First-principles data

At the PBEsol level, triclinic Mn2CuAs2O8 (No. 2) shows a heat of formation of -1.24 eV atom⁻¹. At the PET-OMat-S (machine-learned potential) level, monoclinic V2CdCl6 (No. 12) (remark: not the ground state; doubtful: it includes the strain energy of another functional's geometry) shows a heat of formation of -1.31 eV atom⁻¹. According to r2SCAN+SOC, Ti4Ta3NbC8 (C2/m) has a heat of formation of -0.94 eV atom⁻¹. At the vdW-DF2 level, monoclinic MnAg7AuCu2 (No. 8) (remark: doubtful: it includes the strain energy of another functional's geometry) shows a heat of formation of 0.23 eV atom⁻¹. According to r2SCAN+D3(BJ), W3Se4STe (P1) has a heat of formation of -0.57 eV atom⁻¹. According to HSE06, monoclinic RuCoNi (No. 12) (remark: doubtful: it includes the strain energy of another functional's geometry) has a heat of formation of 0.03 eV atom⁻¹. According to MACE-MPA-0 (machine-learned potential), orthorhombic TiGe (No. 63) has a heat of formation of -0.60 eV atom⁻¹. According to r2SCAN-L, Zr5Te6 (P-3m1) (remark: doubtful: it includes the strain energy of another functional's geometry) has a heat of formation of -0.98 eV atom⁻¹. According to HSE06, orthorhombic VW5Mo6 (No. 71) (remark: doubtful: it includes the strain energy of another functional's geometry) has a heat of formation of -0.06 eV atom⁻¹. According to MACE-MPA-0 (machine-learned potential), Y2O3 (R-3c) has a heat of formation of -3.66 eV atom⁻¹. As measured, Y2O3 (Ia-3) has a formation enthalpy of -1905.3 kJ/mol (298 K). At the r2SCAN level, tetragonal Y5PtZn4 (No. 123) shows a heat of formation of -0.59 eV atom⁻¹. At the PBEsol level, trigonal Sc4TiMnNi6 (No. 164) shows a heat of formation of -0.43 eV atom⁻¹. According to r2SCAN+D3(BJ), a 2D sheet of monoclinic Hf2Ta2S3Se5 (No. 6) (1 layer) has a heat of formation of -1.24 eV atom⁻¹. At the LDA level, monoclinic IrCu (No. 12) (remark: doubtful: it includes the strain energy of another functional's geometry) shows a heat of formation of 0.20 eV atom⁻¹. At the PET-OMat-S (machine-learned potential) level, orthorhombic Sr2Pd3ZnAl2Ga2 (No. 24) shows a heat of formation of -0.62 eV atom⁻¹. According to r2SCAN, rhombohedral ScInSe2 (No. 160) has a heat of formation of -1.36 eV atom⁻¹. At the r2SCAN+D4 level, monoclinic CdZn5Te6 (No. 8) (remark: doubtful: it includes the strain energy of another functional's geometry) shows a heat of formation of -0.54 eV atom⁻¹. At the HSE06 level, tetragonal Sr5SSe4 (No. 139) shows a heat of formation of -2.27 eV atom⁻¹. According to rev-vdW-DF2, a 2D sheet of rhombohedral BSe (No. 160) (1 layer) (remark: doubtful: it includes the strain energy of another functional's geometry) has a heat of formation of -0.10 eV atom⁻¹. According to MS-PBEl, tetragonal Hf2Al (No. 140) (remark: doubtful: it includes the strain energy of another functional's geometry) has a heat of formation of -0.25 eV atom⁻¹. According to r2SCAN, monoclinic Ti4MoWSe2Te10 (No. 8) (remark: doubtful: it includes the strain energy of another functional's geometry) has a heat of formation of -0.55 eV atom⁻¹. At the HSE06 level, monoclinic Zr8N2O (No. 12) (remark: doubtful: it includes the strain energy of another functional's geometry) shows a heat of formation of -1.26 eV atom⁻¹. At the PBEsol level, orthorhombic LuSc3In2F14 (No. 44) shows a heat of formation of -3.50 eV atom⁻¹. At the PBEsol level, orthorhombic NiCu5Al6 (No. 65) shows a heat of formation of -0.27 eV atom⁻¹.